Simulation summary

[r2SCAN+rVV10] film of TaB (010) on t-HfO2 (001): closest atomic contact across the interface = 2.00 Å, interface dipole Δ = -0.13 eV
[r2SCAN+rVV10] film of AlGaAs2 (001) [zincblende (100)] on RuP2 (101): ideal work of separation (W_sep) = 1.76 J/m^2, closest atomic contact across the interface = 2.28 Å, interface dipole Δ = -0.52 eV
[r2SCAN+rVV10] film of YP (100) on SiC2N4 (100): closest atomic contact across the interface = 2.17 Å
[r2SCAN with HSE06 band edges] NbIr3/Ge (100) (remark: this method failed its lab check): electron Schottky barrier = 0.51 eV, hole Schottky barrier = 0.14 eV
[r2SCAN with HSE06 band edges] ZrSi/Si (100) (remark: this method failed its lab check): electron Schottky barrier = 0.44 eV, hole Schottky barrier = 0.68 eV
[r2SCAN+rVV10] Mo (110) on GaPO4 (01−12): equilibrium interfacial distance d0 = 1.31 Å
[HSE06] Ga occupying the Si site at the junction of C49 TiSi2(021) with Si(110), 2D concentration of 1.19×10¹⁴ atoms per cm² (remark: the contact is strongly strained; an idealized interface; the same calculation in r2SCAN failed its lab check): relative energy E_rel on an interior Si lattice site (main interface site taken as zero) = 1.21 eV, energy for Si-site substitution in the third atomic layer of Si with respect to the main interfacial site = 0.76 eV, energy on the substitutional site in the first atomic layer of Si relative to the main interface site = 0.00 eV, substitutional impurity energy on the Si site in bulk C49-TiSi2, relative to the main interface site = 0.28 eV
[r2SCAN+rVV10 with HSE06 band edges] TiSi2 (111) [Fddd]/BaMg2As2 (0001) interface (remark: this method failed a lab check: a barrier's change between two metals on one substrate): electron Schottky barrier = 0.50 eV, hole Schottky barrier = 1.08 eV
[r²SCAN] Hf2Si/Si (110), with segregated Mo: interfacial energy γ = 0.86 J/m^2
[r2SCAN+rVV10] Pd (001) on W5Si3 (101): equilibrium interfacial distance d0 = 1.78 Å
[r2SCAN+rVV10] film of NiTe2 (0001) on Mo (111): ideal work of separation (W_sep) = 2.29 J/m^2, closest atomic contact across the interface = 2.62 Å, work function of the film minus that of the substrate = 0.70 eV
[r2SCAN+rVV10] P213 ZrOS(100) on Cmcm Sr3Sn2O7(100): ideal work of separation (W_sep) = 1.93 J/m^2, closest atomic contact across the interface = 2.00 Å, interface dipole Δ = 1.93 eV